- Ir2SiO6 (P21): r²SCAN maximum atomic magnetic moment μ_max 0.31 μ_B, μ_0M_s 0.00 T, absolute value of the spin polarization at EF 0.00 %, energy gain of the FM state over the most stable alternative spin configuration -7 meV per magnetic atom
- MnFeSe2I (No. 47): r2SCAN+rVV10 (remark: the magnetic order is undecided) maximum atomic magnetic moment μ_max 3.74 μ_B, μ_0M_s 0.00 T, absolute value of the spin polarization at EF 0.00 %, energy gain of the FM state over the most stable alternative spin configuration -394 meV per magnetic atom
- Sc6MnNi (No. 160): r²SCAN maximum atomic magnetic moment μ_max 3.79 μ_B, μ_0M_s 0.00 T, absolute value of the spin polarization at EF 0.00 %, energy gain of the FM state over the most stable alternative spin configuration -23 meV per magnetic atom
- LiCu3O4 (No. 12): r2SCAN+U maximum atomic magnetic moment μ_max 0.65 μ_B, μ_0M_s 0.00 T, energy gain of the FM state over the most stable alternative spin configuration -145 meV per magnetic atom